DFT results

With RPBE + harmonic transition-state theory on rescaled r²SCAN geometries and vibrations, we obtain for one additional Br atom incorporated in an amorphous Ta2N matrix (mean over cells, no tunneling) (remark: not checked against measurements; a cell of the glass isn't fully settled; the settled glass's own saddles weren't calculated, which makes the barrier unsure; a most stable site has a host atom moved to another place, and a lower one may have been missed; mostly host atoms move at a saddle, so the prefactor is poor; an unconverged hop may be higher; a site's energy may be too low, if the glass itself settled; for H in metallic glasses such barriers are mostly above the measured ones; a learned potential made the glass; may be off by several orders of magnitude) a log10 of the diffusion coefficient in m²/s at 25 °C of -73.1, a log10 of the diffusion coefficient in m²/s at 100 °C of -59.9 and a log10 of the diffusion coefficient in m²/s at 400 °C of -36.3.

With RPBE + harmonic transition-state theory on rescaled r²SCAN geometries and vibrations, we obtain for diffusion of interstitial P in TiAl3 [I4/mmm] (on the way P takes a site of Al and pushes that atom out, in the fastest direction, along [001]) (remark: not checked against measurements; most of the impurity would be trapped at vacancies, so a measured diffusivity would be lower) a log10 of the diffusion coefficient in m²/s at 100 °C of -21.6, a log10 of the diffusion coefficient in m²/s at 400 °C of -14.4, a log10 of the diffusion coefficient in m²/s at 800 °C of -11.1, an Arrhenius activation energy E_a of diffusion at 400 °C of 1.19 eV and a base-10 logarithm of the Arrhenius prefactor for diffusion in m²/s at 400 °C of -5.5.

Calculations on diffusion of interstitial P in TiSi2 [Cmcm] (at rest P takes a site of Si and pushes that atom out, in the slowest direction, along [010]) with r²SCAN+rVV10 + harmonic transition-state theory on rescaled r²SCAN geometries and vibrations (remark: not checked against measurements; the lowest interstitial has a host atom off its site, which may take a high barrier to reach; in the undisturbed crystal it would dissolve less, bind to vacancies more strongly and perhaps move faster; one saddle of the network is mostly a move of host atoms, with an assumed prefactor; a lower path may have been missed; most of the impurity would be trapped at vacancies, so a measured diffusivity would be lower; reaching this path from the most stable site may cost more) yield a log10 of the diffusion coefficient in m²/s at 100 °C of -26.5, a log10 of the diffusion coefficient in m²/s at 400 °C of -17.7, a log10 of the diffusion coefficient in m²/s at 800 °C of -13.7, an Arrhenius activation energy E_a of diffusion at 400 °C of 1.45 eV and a base-10 logarithm of the Arrhenius prefactor for diffusion in m²/s at 400 °C of -6.8.

Calculations on one additional B atom incorporated in an amorphous Ru50Ta50 matrix (mean over cells, no tunneling) with PBEsol + harmonic transition-state theory on rescaled r²SCAN geometries and vibrations (remark: not checked against measurements; one hop may have a higher saddle; an unconverged hop may be higher; a learned potential made the glass; may be off by several orders of magnitude) yield a log10 of the diffusion coefficient in m²/s at 25 °C of -40.4, a log10 of the diffusion coefficient in m²/s at 100 °C of -33.6 and a log10 of the diffusion coefficient in m²/s at 400 °C of -21.6.